DFT results

According to PET-MAD-S 1.6 (machine-learned potential), Pt2PdGe4 (space group R-3m) has a formation energy of -0.35 eV/atom.

At the PET-OMat-S (machine-learned potential) level, rhombohedral Rb5AgAs2 (space group R-3m) shows a shear modulus (Hill average) of 6.11 GPa, a Young's modulus (Hill average) of 16.04 GPa, an elastic constant C11 of 25.21 GPa, an elastic constant C12 of 13.23 GPa, an elastic constant C13 of 4.51 GPa and an elastic constant C33 of 32.64 GPa.